Computed values

tetragonal Ba3 C1 Cs1 F4 N5 (P-42_1m) / r²SCAN+rVV10 / cell volume per atom 18.8 Å3/atom
hexagonal B1 Ir3 (P6_3/mmc) / r2SCAN / cell volume per atom 12.4 Å3/atom
orthorhombic As1 Cs1 Na2 (Pmmn) / r²SCAN+rVV10 / cell volume per atom 33.1 Å3/atom
tetragonal ordered Mg0.5Zn0.5O (I4_1/amd) / r2SCAN / cell volume per atom 9.5 Å3/atom